Within DFT (r2SCAN), the lanthanum platinum silicide La3Pt4Si4 (Immm) is found to have a calculated band-gap energy of 0.00 eV.

Within r2SCAN+rVV10, TbSeI (Pmmn) (remark: 4f levels left out) is found to have a calculated band-gap energy of 2.50 eV.

AsCuTe2 (Pnma) was studied in hybrid DFT (HSE06), where its calculated band-gap energy equals 0.70 eV.

LaTiO2N (lanthanum titanium oxynitride) (P1) was studied in DFT (r2SCAN), where its calculated band-gap energy equals 0.69 eV.